Simulation summary

formula & case & functional & remark & min(a$_{pc}$, b$_{pc}$, c$_{pc}$) [Å] & length of the middle pseudocubic axis [Å] & largest of the three pseudocubic cell lengths [Å] \\
\hline
P42/nmc tetragonal ZrO$_2$, Mn on 6.25% of cation sites, compensating O vacancies on 3.12% of O sites & stress-free, one quasi-random Zr30Mn2O62 cell & r2SCAN meta-GGA & not checked against measurements & 5.097 & 5.099 & 5.193 \\
tetragonal HfO$_2$ (P42/nmc) doped with nitrogen on 3.12% of the anion sites, charge-balanced by oxygen vacancies on 1.56% of the O sites & stress-free, Hf32O61N2 cell & DFT-LDA & not checked against measurements & 5.007 & 5.010 & 5.083 \\
Si-doped orthorhombic Pbcn HfO$_2$ with 6.25% of cation sites doped & clamped to the polar phase's (001) plane at -1% biaxial strain, in its own lowest orientation, one quasi-random Hf30Si2O64 cell & r2SCAN meta-GGA & not checked against measurements & 4.947 & 5.245 & 5.588 \\
polar orthorhombic (Pca21) Hf0.5Zr0.5O2 with Mg on 3.12% of the cation sites and compensating vacancies on 1.56% of the O sites & clamped to the polar phase's (001) plane at 0% biaxial strain, in its own lowest orientation, one quasi-random Zr16Hf15MgO63 cell & DFT-LDA & not checked against measurements & 4.996 & 5.026 & 5.188 \\
P42/nmc tetragonal ZrO$_2$, Ba on 3.12% of cation sites, compensating O vacancies on 1.56% of O sites & clamped to the polar phase's (001) plane at -3% biaxial strain, in its own lowest orientation, one quasi-random Zr31BaO63 cell & DFT-LDA & not checked against measurements & 4.867 & 5.075 & 5.184 \\
monoclinic Hf$_{0.5}$Zr$_{0.5}$O$_2$, space group P21/c, with Ti substituted on 6.25% of the cation sublattice & clamped to the polar phase's (111) plane at +2% biaxial strain, in its own lowest orientation, one quasi-random Hf15Zr15Ti2O64 cell & DFT-LDA & not checked against measurements & 4.885 & 5.044 & 5.262 \\
monoclinic ZrO$_2$ (P21/c) & clamped to the polar phase's (011) plane at +3% biaxial strain, in its own lowest orientation & r2SCAN meta-GGA & not checked against measurements & 4.943 & 5.095 & 5.445 \\
P21/c HfO$_2$ with 6.25% of the cations replaced by Gd, charge-balanced by O vacancies at 1.56% site concentration & clamped to the polar phase's (001) plane at -3% biaxial strain, in its own lowest orientation, one quasi-random Hf30Gd2O63 cell & r²SCAN+rVV10 & not checked against measurements & 4.885 & 5.093 & 5.420 \\